With HSE06, we obtain for a Si dangling bond (backed by two Si and one Ge, a model of the Pb1 centre) with added Br near the interface of SiO2/Si0.75Ge0.25(001) strained to Si (1.0 Å from interface 1 on the Si0.75Ge0.25 side) (remark: one site in one model; the site was built around H, so may be tight; a lower structure may be missing; its depth differs with its charge; not checked against measurements) a final-minus-initial energy of the passivation reaction, exchanging atoms with molecular Br2, at E_F = E_v + E_g/2 of Si0.75Ge0.25 of -1.03 eV and an energy of passivation by HBr with release of 1/2 H2 (exothermic if negative), Fermi level at mid-gap of Si0.75Ge0.25 of -0.49 eV.
With HSE06, we obtain for a •C≡Si3 center with Br added close to the SiO2/4H-SiC{0001} interface (d = 1.0 Å into 4H-SiC, interface 2: SiO2/C-face 4H-SiC(000-1)) (remark: one site in one model; the site was built around H, so may be tight; a lower structure may be missing; not checked against measurements) a ΔE_rxn of passivation by atom exchange with molecular Br2 (< 0 if exothermic, mid-gap Fermi level in 4H-SiC) of 0.58 eV and a passivation reaction energy (negative if exothermic) from HBr, releasing 1/2 H2, Fermi level at mid-gap of 4H-SiC of 1.12 eV.